Calculations on monoclinic intermetallic TiMo3 (P2_1/m, No. 11) with PBEsol yield a computed band gap of 0.0 eV.